## C-type Y2O3, aluminum–hafnium complex (Al_Y–Hf_Y), charge 0, spin 1/2, on the Y site with 6 O at a mean 2.28 Å and the Y site with 6 O at a mean 2.28 Å, about C1 symmetry, nucleus: Y with 6 O at 2.30 to 2.36 Å, 3.77 Å from the atom with the most spin
PBEsol on HSE06 geometries results
remark: hardly checked against measurements for such a metal; the orbital term is left out, and may be large; the isotropic part lacks core polarization
isotropic ⁸⁹Y hyperfine coupling a: -34.9 MHz
axial ⁸⁹Y hyperfine coupling b (A∥ = a + 2b): -2.93 MHz